an O vacancy in amorphous Ga-Zn oxide (Ga:Zn = 1:1), 162-atom sample no. 4
functional: HSE06 (relaxed in HSE06)
remark: a learned potential made the glass; not checked against measurements; the RPA puts such levels lower in energy; corrected for the glass's own relaxation
energy of the conduction band minimum relative to the (+2/0) transition level, between each charge state's most favourable site: 0.12 eV

amorphous indium gallium oxide (1:1 In:Ga) with one O replaced by F, at an O site originally bonded to Ga at 1.84 Å, Ga at 1.85 Å, In at 2.18 Å
functional: HISS
remark: a learned potential made the glass; not checked against measurements; one site in one model
(-/+) thermodynamic transition level below the conduction band edge: -0.72 eV

N occupying the oxygen site in underdense a-InGaZnO4 (ρ = 5.24 g cm⁻³), at an O site originally bonded to Ga at 1.81 Å, Ga at 1.85 Å, Zn at 2.01 Å
functional: HISS
remark: a learned potential made the glass; not checked against measurements, and a related check on crystals missed; a single hole may be bound too weakly; one site in one model; may include the glass's own relaxation; includes a lasting rearrangement of the glass
(-/0) thermodynamic transition level below the conduction band edge: 0.78 eV
acceptor ionization energy (-/0): 2.60 eV

an interstitial O2 molecule in amorphous Ga2O3, at a site beside a void where it rests at charge 0 as a triplet O2 molecule, with O bonded to no metal, and O bonded to no metal
functional: HISS
remark: a learned potential made the glass; not checked against measurements, and a related check on crystals missed; one site in one model
(2-/0) thermodynamic transition level below the conduction band edge: 1.70 eV
(-/0) thermodynamic transition level below the conduction band edge: 1.94 eV
(2-/-) thermodynamic transition level below the conduction band edge: 1.46 eV

O interstitial in amorphous In-Zn-O (In:Zn = 5:1), at a site where it rests at charge 0 as a peroxide ion, with O bonded to In at 2.13 Å, In at 2.21 Å, and O bonded to In at 2.14 Å, In at 2.33 Å, In at 2.63 Å
functional: HSE06 (relaxed in HSE06)
remark: a learned potential made the glass; not checked against measurements, and a related check on crystals missed; the RPA puts such levels lower in energy; one site in one model
(2-/0) thermodynamic transition level below the conduction band edge: 0.40 eV

oxygen interstitial (O_i) in a-In-Ga-Zn-O with In:Ga:Zn = 3:2:1, at a site where it rests at charge 0 as a peroxide ion, with O bonded to In at 2.13 Å, In at 2.27 Å, and O bonded to In at 2.23 Å, In at 2.25 Å, In at 2.34 Å
functional: HSE06 (relaxed in HSE06)
remark: a learned potential made the glass; not checked against measurements, and a related check on crystals missed; the RPA puts such levels lower in energy; one site in one model
(2-/0) thermodynamic transition level below the conduction band edge: 1.03 eV

amorphous indium zinc oxide (1:1 In:Zn) with one O replaced by F, at an O site originally bonded to In at 2.08 Å, In at 2.12 Å, In at 2.15 Å
functional: r2SCAN meta-GGA
remark: a learned potential made the glass; not checked against measurements; one site in one model; may include the glass's own relaxation; in a larger cell the conduction band may take its electrons
(-/+) thermodynamic transition level below the conduction band edge: -0.67 eV

interstitial O2 molecule in amorphous In-Ga-Zn oxide (In:Ga:Zn = 1:1:2), at a site beside a void where it rests at charge 0 as a triplet O2 molecule, with O bonded to no metal, and O bonded to Zn at 2.46 Å
functional: HISS
remark: a learned potential made the glass; not checked against measurements, and a related check on crystals missed; one site in one model
(2-/0) thermodynamic transition level below the conduction band edge: 0.75 eV
(-/0) thermodynamic transition level below the conduction band edge: 0.82 eV
(2-/-) thermodynamic transition level below the conduction band edge: 0.68 eV